* orthorhombic cesium sodium hafnium telluride Cs₂Na₂HfTe₄ [C222, no. 21]: r2SCAN+rVV10 crystal density 4.35 g/cc, ΔE vs. competing phases 28 meV per atom, cohesion energy 3.44 eV atom⁻¹
* orthorhombic iron titanium oxide FeTiO₃ [Immm, no. 71]: r2SCAN+U crystal density 4.87 g/cc, ΔE vs. competing phases 118 meV per atom; vs experimental value: FeTiO3 (ilmenite, R-3): density 4.7 g/cm³ (specific gravity)